Computed values

According to r²SCAN+rVV10, a (10-2)-oriented Ba2PdH4 surface (P21/c, no. 14) has an E_surf of 0.6 J m⁻².

At the r²SCAN level, high-temperature BaGeO3 shows a mean surface energy of the equilibrium morphology of 0.61 J m⁻², an area fraction of the dominant facet family in the Wulff shape of 40 %, a flatness of the equilibrium crystal shape of 1.55, an elongation of the crystal's equilibrium form of 1.03, a Wadell sphericity of the Wulff polyhedron of 0.88 and an energy of formation of a 5 nm nanocrystal of -2.398 eV per atom.

At the r²SCAN level, CaCuN (Pmmm) shows a formation energy of -0.6 eV per atom.

At the HSE06+D3 level, ThSn2S4 (P2/c, no. 13) shows a formation energy of -1.2 eV per atom.

At the r²SCAN level, YFe2Si3 (P-3m1) shows a maximum local magnetic moment of 0.68 μB, a magnetisation μ0M of 0.00 T, an abs((N_↑ − N_↓)/(N_↑ + N_↓)) at EF of 0.00 % and a FM stabilisation energy against the most favourable competing order of -19 meV per magnetic atom.

At the r²SCAN+rVV10 level, LiCaYMg3N4 (Pc, no. 7) shows a formation energy of -1.1 eV per atom.

According to r²SCAN, AgPH2S (P41, no. 76) has a calculated energy gap of 2.2 eV.

At the r²SCAN level, the (001) surface of Li4CaO (I4/mmm) (remark: on the CaO side of (001), N next to Ca, H to O) shows an E_ads(dissociated NH3, adjacent fragments, r2SCAN) of -0.17 eV.

At the r²SCAN+rVV10 level, Cu3Ga4Se8 (P1) shows a bulk modulus B0 of 57 GPa.

At the r²SCAN level, Ni9Zn2Ga7 (P-31m, no. 162) (slab: large) shows a r²SCAN adsorption energy of H of -0.44 eV, a r²SCAN adsorption energy of CH3 of 0.87 eV and a r²SCAN adsorption energy difference ΔE_H − ΔE_CH3 of -1.31 eV.

According to HSE, SrTcO3 (Pnma) has a mean atomic volume of 12 Å3/atom.

According to HSE, In15IrV15AsO64 (P1, no. 1) has a calculated energy gap of 1.7 eV.

According to r²SCAN, ordered In1.5Ga0.5O3 (Ia-3, no. 206) has a formation energy of -1.9 eV per atom.

According to r²SCAN, a (010)-oriented HgZn2Se3 surface (Cc, no. 9) (remark: on (010), C next to Zn, H to Se and Zn) has a DFT-r2SCAN reaction barrier for CH4 dissociation from the adsorbed molecular precursor of 2.11 eV, a CH4 dissociation barrier starting from the gas-phase molecule at the r2SCAN level of 2.02 eV and a transition-state energy ETS for dissociative adsorption of CH4 (r²SCAN) of 2.02 eV.

At the r²SCAN level, Nb8O9N7 (Pmm2, no. 25) shows a magnetization M of 0.0 μB per atom.

According to r²SCAN+rVV10, ordered CaTe0.5Se0.5 (Fd-3m, no. 227) has a magnetization M of 0.0 μB per atom.

According to GGA-PBEsol, Sc4Ti15WN20 (P4/m, no. 83) (compare: mixture) has a PBEsol equilibrium volume of 9.63 Å3/atom and an E_form at the PBEsol level of -1.855 eV per atom.

According to r²SCAN, LaRuSi2 (Cmcm) (species: O2) has an energy released on O2 uptake of 9.98 eV per molecule and a first-step O2 uptake by mass of 6.8 %.

At the r²SCAN level, CsHf4Ta2N9 (P-1) shows a magnetization M of 0.0 μB per atom.

At the r²SCAN level, Zr10C9 (C2/c, no. 15) shows a bulk modulus B0 of 207 GPa.

At the r²SCAN+U level, NiCr2O4 (Imma) shows a formation energy of -2.0 eV per atom. When NiCr2O4 (cubic, Fd-3m) is measured, the formation enthalpy is -1375.7 kJ/mol (298 K).

According to GGA-PBEsol, Li2MgTi3O8 (P4332, no. 212) has a formation energy of -2.9 eV per atom.

At the r²SCAN level, TaPt3 (Pmmn, no. 59) shows a modulus of rigidity (G) of 97 GPa and an E of 260 GPa.

At the HSE level, Al3BC (P63/mmc) shows a calculated energy gap of 1.0 eV.

According to r²SCAN+rVV10, CdIn10SnTe12Se6 (P1) has a mean atomic volume of 34 Å3/atom.

At the r²SCAN+rVV10 level, Cs2Au (R3m, no. 160) (remark: the magnetic order is undecided) shows a magnetization M of 0.2 μB per atom.

According to r²SCAN+rVV10, D019 WIr3 (P63/mmc, no. 194) has a modulus of rigidity (G) of 218 GPa and an E of 551 GPa.

At the r²SCAN level, the (100) surface of Pd7Se6 (Pm-3m) shows a r2SCAN-calculated energy of nondissociative adsorption of CH4 of -0.25 eV.

At the r²SCAN level, MgZnBe2Te4 (Pc) shows a density of 4.82 g/cm3, a decomposition energy (negative if stable) of 30 meV per atom and a cohesive energy Ec of 3.09 eV per atom.

According to the study of adsorption in BEEF-vdW (on RPBE's structures), a (112)-oriented TiAl2Si surface (I-4m2, no. 119) has a Bayesian error estimate σ for the adsorption energy of hydrogen (BEEF-vdW) of 0.09 eV, a Bayesian error estimate σ for the adsorption energy of nitrogen (BEEF-vdW) of 0.39 eV and a spread of the difference between the H* and N* binding energies across the BEEF-vdW ensemble of 0.32 eV.

At the r²SCAN level, Li2Mo3Se4 (P1, no. 1) shows a density of 6.07 g/cm3, a decomposition energy (negative if stable) of -6 meV per atom and a cohesive energy Ec of 4.25 eV per atom.

According to r²SCAN, ordered BeSiSb0.5As1.5 (P1, no. 1) has a magnetization M of 0.0 μB per atom.